Computed values

gas-phase dissociative ionization e⁻ + SeHPh → SePh + H⁺ + 2 e⁻ | PBE0-D3(BJ)//ωB97X-D3(BJ) (remark: not checked against measurements) | thermodynamic threshold energy at 0 K: 16.59 eV
reaction TaF₃(OH)(g) + e⁻ → TaF₂(OH)⁺(g) + F⁻(g) + e⁻ | CCSD(T)//ωB97X-D3(BJ) (remark: not checked against measurements) | thermodynamic threshold energy at 0 K: 9.87 eV
gas-phase EI fragmentation pathway TaH₂Cl₃ + e⁻ → TaHCl₃ + H⁺ + 2e⁻ | B2GP-PLYP-D3(BJ)//ωB97X-D3(BJ) (remark: not checked against measurements) | thermodynamic threshold energy at 0 K: 16.11 eV
the gas-phase dissociative ionization e⁻ + YCl2(SH) → YCl2⁺ + SH + 2 e⁻ | CCSD(T)//ωB97X-D3(BJ) (remark: not checked against measurements) | thermodynamic threshold energy at 0 K: 10.67 eV
electron ionization of gaseous AsH(CF₃) with neutral loss of AsH to leave CF₃⁺ and 2 free electrons | CCSD(T)//ωB97X-D3(BJ) (remark: not checked against measurements) | thermodynamic threshold energy at 0 K: 11.50 eV
gas-phase dissociative ionization e⁻ + BH(NEt2) → B(NEt2)⁺ + H + 2 e⁻ | PBE0-D3(BJ)//ωB97X-D3(BJ) (remark: not checked against measurements) | thermodynamic threshold energy at 0 K: 10.75 eV
gas-phase dissociative ionization e⁻ + TaCl(OEt) → Ta(OEt)⁺ + Cl + 2 e⁻ | CCSD(T)//ωB97X-D3(BJ) (remark: not checked against measurements; a ground state's spin is unsure) | thermodynamic threshold energy at 0 K: 11.87 eV
gas-phase electron-impact dissociative ionization Mo(CF₃)F₅ + e⁻ → Mo(CF₃)F₄⁺ (rearranged) + F + 2e⁻ | ωB97M-V//ωB97X-D3(BJ) (remark: not checked against measurements) | thermodynamic threshold energy at 0 K: 12.39 eV
gas-phase ion-pair formation e⁻ + Hf(NMe2)(OMe) → Hf(NMe2)⁺ + OCH3⁻ + e⁻ | B2GP-PLYP-D3(BJ)//ωB97X-D3(BJ) (remark: not checked against measurements) | thermodynamic threshold energy at 0 K: 9.57 eV
gas-phase EI fragmentation pathway CF₃CF₂CH₃ + e⁻ → CH₃CF₂CF₂ + F⁺ + 2e⁻, parent molecule: 1,1,1,2,2-pentafluoropropane | PBE0-D3(BJ)//ωB97X-D3(BJ) | thermodynamic threshold energy at 0 K: 22.65 eV
gas-phase dissociative ionization e⁻ + AlH(SiMe3) → Al(SiMe3)⁺ + H + 2 e⁻ | r2SCAN-D4//ωB97X-D3(BJ) (remark: not checked against measurements) | thermodynamic threshold energy at 0 K: 8.91 eV
the gas-phase dissociative electron attachment e⁻ + GaMe2(hfac) → GaMe2⁻ + hfac, hfac: hexafluoroacetylacetonato | r2SCAN-D4//ωB97X-D3(BJ) (remark: not checked against measurements) | thermodynamic threshold energy at 0 K: 3.96 eV
gas-phase ion-pair formation e⁻ + SiF2(OMe) → SiF2⁻ + OCH3⁺ (rearranged) + e⁻ | PBE0-D3(BJ)//ωB97X-D3(BJ) (remark: not checked against measurements) | thermodynamic threshold energy at 0 K: 9.74 eV
gas-phase dissociative electron attachment e⁻ + Mo(tBu)Cl5 → MoCl5⁻ + tBu | PBE0-D3(BJ)//ωB97X-D3(BJ) (remark: not checked against measurements; the neutral has a lower form) | thermodynamic threshold energy at 0 K: -4.02 eV
gas-phase dissociative ionization e⁻ + TeCl(NHMe) → TeCl⁺ + NHMe + 2 e⁻ | CCSD(T)//ωB97X-D3(BJ) (remark: not checked against measurements) | thermodynamic threshold energy at 0 K: 11.06 eV
the gas-phase dissociative ionization e⁻ + SiHBr2I → SiBr2I⁺ + H + 2 e⁻ | ωB97M-V//ωB97X-D3(BJ) (remark: not checked against measurements) | thermodynamic threshold energy at 0 K: 11.10 eV
gas-phase dissociative electron attachment e⁻ + NiH(acac) → Ni(acac) + H⁻, acac: acetylacetonato | PBE0-D3(BJ)//ωB97X-D3(BJ) (remark: not checked against measurements) | thermodynamic threshold energy at 0 K: 1.75 eV
dissociative (e,2e) reaction of gas-phase MgI leading to I⁺ and atomic Mg | ωB97M-V//ωB97X-D3(BJ) (remark: not checked against measurements) | thermodynamic threshold energy at 0 K: 12.00 eV
gas-phase dissociative electron attachment e⁻ + Si(vinyl)Cl → Si(vinyl) + Cl⁻ | PBE0-D3(BJ)//ωB97X-D3(BJ) (remark: not checked against measurements) | thermodynamic threshold energy at 0 K: 0.94 eV
dissociative electron attachment to gas-phase SnCl₂I yielding I⁻ and SnCl₂ | ωB97M-V//ωB97X-D3(BJ) (remark: not checked against measurements) | thermodynamic threshold energy at 0 K: -2.24 eV
gas-phase dissociative electron attachment e⁻ + BMe2(OiPr) → BMe(OiPr)⁻ + CH3 | r2SCAN-D4//ωB97X-D3(BJ) (remark: not checked against measurements) | thermodynamic threshold energy at 0 K: 4.02 eV
the gas-phase dissociative ionization e⁻ + PH2(CF3) → PH2⁺ + CF3 + 2 e⁻ | PBE0-D3(BJ)//ωB97X-D3(BJ) (remark: not checked against measurements) | thermodynamic threshold energy at 0 K: 12.92 eV
gas-phase dissociative ionization e⁻ + ZrF4(PMe3) → ZrF4 + PMe3⁺ + 2 e⁻ | r2SCAN-D4//ωB97X-D3(BJ) (remark: not checked against measurements) | thermodynamic threshold energy at 0 K: 8.37 eV
the gas-phase dissociative electron attachment e⁻ + ZnCl2(py) → ZnCl2⁻ + pyridine, py: pyridine | PBE0-D3(BJ)//ωB97X-D3(BJ) (remark: not checked against measurements) | thermodynamic threshold energy at 0 K: -0.03 eV
gas-phase dissociative ionization e⁻ + TeH(NMe2) → Te(NMe2) + H⁺ + 2 e⁻ | PBE0-D3(BJ)//ωB97X-D3(BJ) (remark: not checked against measurements) | thermodynamic threshold energy at 0 K: 16.05 eV
gas-phase dissociative electron attachment e⁻ + Al(iBu)Cl2 → AlCl2⁻ + iBu | CCSD(T)//ωB97X-D3(BJ) (remark: not checked against measurements) | thermodynamic threshold energy at 0 K: 1.09 eV
dissociative electron attachment to gas-phase HfCl₄(CO) yielding Cl⁻ and HfCl₃(CO) | ωB97M-V//ωB97X-D3(BJ) (remark: not checked against measurements) | thermodynamic threshold energy at 0 K: 1.13 eV
reaction TeCl(g) + e⁻ → Te⁺(g) + Cl⁻(g) + e⁻ | CCSD(T)//ωB97X-D3(BJ) (remark: not checked against measurements) | thermodynamic threshold energy at 0 K: 7.89 eV
gas-phase EI fragmentation pathway HO₂ + e⁻ → OH + O⁺ + 2e⁻, parent molecule: hydroperoxyl radical | CCSD(T)//ωB97X-D3(BJ) (remark: not checked against measurements) | thermodynamic threshold energy at 0 K: 16.21 eV
gas-phase dissociative ionization e⁻ + Ta(NtBu)F3 → TaF3 + NtBu⁺ (rearranged) + 2 e⁻ | PBE0-D3(BJ)//ωB97X-D3(BJ) (remark: not checked against measurements) | thermodynamic threshold energy at 0 K: 11.79 eV
gas-phase dissociative electron attachment e⁻ + AlCpH2 → AlCpH + H⁻ | B2GP-PLYP-D3(BJ)//ωB97X-D3(BJ) (remark: not checked against measurements) | thermodynamic threshold energy at 0 K: 2.76 eV
F atom elimination upon electron attachment to isolated HfF₃(NH₃) yielding HfF₂(NH₃)⁻ as fragments held weakly together | CCSD(T)//ωB97X-D3(BJ) (remark: not checked against measurements) | thermodynamic threshold energy at 0 K: 6.44 eV